Simulation summary

When ZrSnSi2Se6 (P312) is calculated with r2SCAN+rVV10, the density is 4.68 g/cm³, the E_compound − E_competing phases is 34 meV/atom and the cohesive energy of the solid is 4.29 eV per atom. We ran r²SCAN on Ta₇W (Pm3̄) and found that its density is 16.62 g/cm³, its E_compound − E_competing phases is 61 meV/atom, its cohesive energy of the solid is 7.93 eV per atom and its DOS(E_F) is 1.17 per eV per atom. We ran r2SCAN+rVV10 on ordered Mg₀.₂₅Zn₀.₇₅Te (I4̄2m) and found that its density is 5.15 g/cm³, its E_compound − E_competing phases is 13 meV/atom and its cohesive energy of the solid is 2.74 eV per atom. We ran r²SCAN on La₃CuAs₂Te₂ (Fdd2) and found that its density is 6.68 g/cm³, its E_compound − E_competing phases is 54 meV/atom and its cohesive energy of the solid is 4.76 eV per atom. We ran r²SCAN on MgTi₂O₄ (R3m) and found that its density is 4.01 g/cm³, its E_compound − E_competing phases is 20 meV/atom, its cohesive energy of the solid is 6.30 eV per atom and its DOS(E_F) is 0.33 per eV per atom. In experiments on MgTi2O4 (spinel, Fd-3m), the density is 4.05 g/cm³ (pycnometry). When BaCu2GeTe4 (Ama2) is calculated with r2SCAN+rVV10, the density is 5.86 g/cm³, the E_compound − E_competing phases is 99 meV/atom and the cohesive energy of the solid is 3.59 eV per atom. We ran GGA-PBEsol on K₅Li₂Sr₂Te₃ (P3̄m1) and found that its density is 2.28 g/cm³, its E_compound − E_competing phases is 53 meV/atom and its DOS(E_F) is 0.45 per eV per atom. We ran r²SCAN on Be₅Si₂N₆ (Pmm2) and found that its density is 3.09 g/cm³, its E_compound − E_competing phases is 42 meV/atom and its cohesive energy of the solid is 5.68 eV per atom.